Computed values

* (100) β-FeBiO3 surface (No. 62), 8.3 Å thick layer: HSE06 (remark: not the ground state) theoretical band gap 2.14 eV
* Ba5Ga2Sb (Fmmm), neutral Sb vacancy, 32-atom cell, from the pure elements: HSE06 (remark: doubtful: it includes the strain energy of another functional's geometry) E_f 3.45 eV
* Ir7NiGe4 (C2/m): SevenNet-l3i5 (machine-learned potential) average volume per atom 14.5 Å³ per atom
* UNi2 (P63/mmc): PBEsol (remark: doubtful) electronic DOS in a window of about ±0.4 eV centered on the Fermi energy 1.780 states/eV per atom
* PtLi2O3 (No. 12), point defect Mg_{Li} (site 1 of 3), 1/12 substitution: PBEsol substitution energy E_sub 0.00 eV
* (110) GaZnPdRu surface (No. 216), 6.4 Å thick layer: PET-MAD-S 1.6 (machine-learned potential) surface formation energy 1.78 J m-2
* Ga3IrCa (No. 107): r²SCAN formation energy from the elements -0.56 eV atom⁻¹
* AlRhIrTi (No. 44): MACE-MPA-0 (machine-learned potential) K_0 234 GPa